{"formula": "Ti3RhN", "sg": "Cmcm", "case": "interstitial S", "xc": "r²SCAN", "remark": "sensitive to the k-mesh", "binding energy of one added S atom [eV]": -0.28}
{"formula": "ilmenite LiNbO3", "case": "S_i", "xc": "r²SCAN", "binding energy of one added S atom [eV]": -2.94, "volume that one added S atom takes up [Å³]": 22.2, "change of the cell's net moment with one S atom added [μB]": 0.00}
{"formula": "Sr11LaFe6Mo6O36", "sg": "P1, no. 1", "case": "S_i", "xc": "r²SCAN+U", "remark": "with one O atom pushed out of its site", "binding energy of one added S atom [eV]": -3.49, "volume that one added S atom takes up [Å³]": 22.1}
{"formula": "HfZr5N5", "sg": "C2/m, no. 12", "case": "S_i", "xc": "r²SCAN", "remark": "with one N atom pushed out of its site, with the framework broken", "binding energy of one added S atom [eV]": 1.46}